Simulation summary

| Compound | Case | Method | r(Ti–Br) of the scissile bond [Å] | Ti-Br Mayer bond order (bond broken by the reaction) | r(H–S) of the scissile bond [Å] | H-S Mayer bond order (bond broken by the reaction) | Ti–S separation for the bond created by the reaction [Å] | Mayer bond order (MBO) of the Ti–S bond created during the reaction |
|---|---|---|---|---|---|---|---|---|
| the reactant complex of the gas-phase protolysis TiBr4 + CH3SH → Ti(CH3S)Br3 + HBr | singlet | ωB97X-D3(BJ) | 2.35 | 1.13 | 1.34 | 0.95 | 2.63 | 0.50 |